H_i at the SiO2/Al0.25Ga0.75N interface for both polarities of Al0.25Ga0.75N, 0.0 Å into the amorphous SiO2 from interface 2, the N face, (000-1), of Al0.25Ga0.75N against SiO2, bonded to 1 O at charge +1, bonded to 1 N at charge -1 / HISS (remark: one site in one model; a metastable level in HSE06; the H stays a proton, with its electrons on the stack's own atoms; the same calculation in HSE06 missed its lab check) / trap energy E_T − E_V for the 0/-1 transition, with respect to the Al0.25Ga0.75N valence band 3.56 eV
an Al vacancy near the interface of Al2O3 on Al0.25Ga0.75N(0001), 3.4 Å into the Al0.25Ga0.75N from interface 1, the Ga face, (0001), of Al0.25Ga0.75N against Al2O3, at a site bonded to 4 N / r2SCAN (remark: one site in one model; the defect moves or rebonds away from this site; a broken-symmetry spin state; the same calculation in HSE06 missed its lab check) / trap energy E_T − E_V for the +3/+1 transition, with respect to the Al0.25Ga0.75N valence band 0.17 eV
Al vacancy near the Si3N4/polar-Al0.25Ga0.75N interfaces, 5.8 Å into the Al0.25Ga0.75N from interface 1, the metal face, (0001), of Al0.25Ga0.75N against Si3N4, site bonded to 4 N / r2SCAN (remark: one site in one model; the defect moves or rebonds away from this site; the same calculation in HSE06 missed its lab check) / trap energy E_T − E_V for the +3/0 transition, with respect to the Al0.25Ga0.75N valence band 0.23 eV